DFT results

CH₃N on the Al/Cu-terminated (101) facet of the θ phase of CuAl₂ was studied in rev-vdW-DF2, where its shortest bond from adsorbate N to surface Al equals 1.87 Å, its shortest bond from adsorbate N to surface Cu equals 2.07 Å, its C-H bond length within the adsorbate equals 1.10 Å and its C-N bond length within the adsorbate equals 1.48 Å.
SiH2(NEt2)2 adsorbed on amorphous Al2O3 with 7.2 F per nm² (adsorbed as the whole molecule, 0.45 per square nanometre) was studied in r²SCAN+rVV10 (remark: one small patch, and a learned potential made the glass; the surface is metastable, as it has a lower form), where its shortest bond from adsorbate N to surface Al equals 2.02 Å, its largest change in Si-N bond length on adsorption equals 0.131 Å, its largest change in C-N bond length on adsorption equals 0.063 Å and its largest change in Si-H bond length on adsorption equals -0.019 Å.
Within rev-vdW-DF2, CH3CH(CH3)N adsorbed on Al-terminated Ni2Al3(10-11) is found to have a shortest bond from adsorbate N to surface Al of 1.96 Å, a C-C bond length within the adsorbate of 1.53 Å and a C-N bond length within the adsorbate of 1.49 Å.
Within rev-vdW-DF2, tmeda adsorbed on Al-terminated NiAl(100) (tmeda: tetramethylethylenediamine) is found to have a shortest bond from adsorbate N to surface Al of 2.24 Å, a longest C-N bond length within the adsorbate of 1.50 Å and a C-C bond length within the adsorbate of 1.53 Å.